HSEsol run on BaPd5Ga2 (space group Immm) finished: density of states within about 0.2 eV of the Fermi level = 0.234 states/eV per atom
DFT-HSE06 run on SrSbS2I (space group P21/m), (110) slab, 4.2 Å thick film finished: ionization potential = 6.48 eV